Calculated properties

## SrNb4C4 (I4/m, tetragonal)
r2SCAN meta-GGA results
formation energy from the elements: -0.4 eV per atom